| formula | space group | system | method | remark | substitution energy [eV] |
|---|---|---|---|---|---|
| TaZn3 | P4/mmm | Cu substituting for Zn (next to 4 Ta and 8 Zn), 1 in 24 | HSE06 hybrid DFT | - | -0.18 |
| AgNb3O8 | Cm | As substituting for O (site 7 of 8), 1 in 24 | HSE06 hybrid DFT | doubtful: it includes the strain energy of another functional's geometry | 7.01 |
| Sc3AsTe | P21/m | Bi substituting for Sc (12-fold site), 1 in 18 | r2SCAN+SOC | doubtful: it includes the strain energy of another functional's geometry | 0.75 |
| ordered Hf0.5Ti0.5S1.25Se0.75 | #156 | Lu replacing Hf (Lu_Hf) (site 1 of 2), sublattice concentration 1/8 | r2SCAN+D3(BJ) | - | 0.31 |